## reaction Rh(hfac)(CO)2(g) + 4 H2(g) → Rh(s) + 3/2 CF3CHO(g) + 5/2 CO(g) + 3/2 CH4(g) + 3/2 HF(g), hfac: hexafluoroacetylacetonate
optB88-vdW//rev-vdW-DF2 results
remark: this method missed its lab check, putting depositions too far uphill
electronic reaction energy: 0.02 eV
reaction free energy with each gas at 1 bar (200 °C): -1.64 eV
reaction free energy with each gas at 1 bar (300 °C): -2.06 eV
reaction free energy with each gas at 1 bar (400 °C): -2.46 eV

## net ALD reaction Ni(CH₂CHCH₂)₂(g) + 2 SiH₃N(CH₃)₂(g) → NiSi₂(s) + 3 H₂(g) + 2 CH₃NCH₂(g) + 2 CH₃CHCH₂(g)
optB88-vdW//rev-vdW-DF2 results
remark: this method missed its lab check, putting depositions too far uphill
electronic reaction energy: 0.16 eV
reaction free energy with each gas at 1 bar (200 °C): -2.64 eV
reaction free energy with each gas at 1 bar (300 °C): -3.17 eV
reaction free energy with each gas at 1 bar (400 °C): -3.69 eV